First-principles data

With r2SCAN+rVV10, we obtain for potassium scandium iodide (KScI4) (C2/c) an atomic volume of 49.3 A^3/atom.
With HSE06, we obtain for lithium silver technetium chloride (LiAgTcCl6) (P-31c) a theoretical smallest valence-to-conduction band separation at the same k-point of 2.65 eV.
Calculations on CaPdGe (P-62m) with r²SCAN yield an electric field gradient V_zz at Ca of -1.22 ×10²¹ V/m², a η_Q(Ca) of 0.64, a size of the Ca NMR quadrupolar coupling C_Q of 1.21 MHz, a highest ν_NQR(Ca) of 0.248 MHz, an electric field gradient V_zz at Ge of 6.64 ×10²¹ V/m² and a η_Q(Ge) of 0.48.
With r²SCAN, we obtain for Ca4PtGe3 (Pmm2) an elastic constant C11 of 80.3 GPa, an elastic constant C12 of 30.3 GPa, an elastic constant C13 of 38.8 GPa, an elastic constant C22 of 93.7 GPa, an elastic constant C23 of 29.9 GPa and an elastic constant C33 of 96.8 GPa.